Simulation summary

We ran ωB97M-V//ωB97X-D3(BJ) on gaseous GaMe2(NC4H8) (name: dimethyl(pyrrolidino)gallium) and found that its N 2p share of the orbital emptied by vertical ionization is 71 %, its H 1s share of the orbital emptied by vertical ionization is 13 %, its C 2p share of the orbital emptied by vertical ionization is 7 %, its Ga 4p share of the orbital emptied by vertical ionization is 6 % and its root-mean-square radius of the orbital emptied by vertical ionization is 1.5 Å.
We ran ωB97M-V//ωB97X-D3(BJ) on gaseous GeH3(NH2) (name: aminogermane) and found that its N 2p share of the orbital emptied by vertical ionization is 79 %, its H 1s share of the orbital emptied by vertical ionization is 15 % and its root-mean-square radius of the orbital emptied by vertical ionization is 1.5 Å.
When gaseous GaMe2(NH2) (name: amidodimethylgallium) is calculated with ωB97M-V//ωB97X-D3(BJ), the N 2p share of the orbital emptied by vertical ionization is 91 %, the Ga 4p share of the orbital emptied by vertical ionization is 7 % and the root-mean-square radius of the orbital emptied by vertical ionization is 1.2 Å.
When gaseous Me-amd (name: the neutral radical of the N,N'-dimethylacetamidinato ligand) is calculated with ωB97M-V//ωB97X-D3(BJ), the N 2p share of the orbital emptied by vertical ionization is 84 %, the H 1s share of the orbital emptied by vertical ionization is 11 % and the root-mean-square radius of the orbital emptied by vertical ionization is 1.8 Å.
We ran ωB97M-V//ωB97X-D3(BJ) on gaseous ZnMe(NiPr2) (name: (diisopropylamido)(methyl)zinc) and found that its N 2p share of the orbital emptied by vertical ionization is 76 %, its C 2p share of the orbital emptied by vertical ionization is 10 %, its H 1s share of the orbital emptied by vertical ionization is 8 % and its root-mean-square radius of the orbital emptied by vertical ionization is 1.6 Å.
When gaseous SnH(NMe2)2 (name: bis(dimethylamido)hydridotin) is calculated with ωB97M-V//ωB97X-D3(BJ) (remark: spin-contaminated), the N 2p share of the orbital emptied by vertical ionization is 44 %, the Sn 5p share of the orbital emptied by vertical ionization is 25 %, the H 1s share of the orbital emptied by vertical ionization is 14 %, the Sn 5s share of the orbital emptied by vertical ionization is 12 % and the root-mean-square radius of the orbital emptied by vertical ionization is 2.1 Å.
When gaseous TiF4(NH3) (name: amminetetrafluorotitanium) is calculated with ωB97M-V//ωB97X-D3(BJ), the N 2p share of the orbital emptied by vertical ionization is 55 %, the F 2p share of the orbital emptied by vertical ionization is 36 %, the N 2s share of the orbital emptied by vertical ionization is 5 % and the root-mean-square radius of the orbital emptied by vertical ionization is 1.8 Å.
We ran ωB97M-V//ωB97X-D3(BJ) on gaseous GeH3(NHMe) (name: (methylamino)germane) and found that its N 2p share of the orbital emptied by vertical ionization is 75 %, its H 1s share of the orbital emptied by vertical ionization is 18 % and its root-mean-square radius of the orbital emptied by vertical ionization is 1.5 Å.
We ran ωB97M-V//ωB97X-D3(BJ) on gaseous SnCl3(NiPr2) (name: trichloro(diisopropylamido)tin) and found that its N 2p share of the orbital emptied by vertical ionization is 71 %, its C 2p share of the orbital emptied by vertical ionization is 15 % and its root-mean-square radius of the orbital emptied by vertical ionization is 1.7 Å.
We ran ωB97M-V//ωB97X-D3(BJ) on gaseous Si(NMe2)3(OMe) (name: tris(dimethylamino)(methoxy)silane) and found that its N 2p share of the orbital emptied by vertical ionization is 74 %, its H 1s share of the orbital emptied by vertical ionization is 18 % and its root-mean-square radius of the orbital emptied by vertical ionization is 2.2 Å.
We ran ωB97M-V//ωB97X-D3(BJ) on gaseous HiPr-fmd (name: N,N'-diisopropylformamidine) and found that its N 2p share of the orbital emptied by vertical ionization is 80 %, its C 2p share of the orbital emptied by vertical ionization is 14 % and its root-mean-square radius of the orbital emptied by vertical ionization is 1.9 Å.
We ran ωB97M-V//ωB97X-D3(BJ) on gaseous Cu(NHMe) (name: (methylamido)copper) and found that its N 2p share of the orbital emptied by vertical ionization is 72 %, its H 1s share of the orbital emptied by vertical ionization is 9 %, its Cu 3d share of the orbital emptied by vertical ionization is 8 %, its Cu 4s share of the orbital emptied by vertical ionization is 6 % and its root-mean-square radius of the orbital emptied by vertical ionization is 1.5 Å.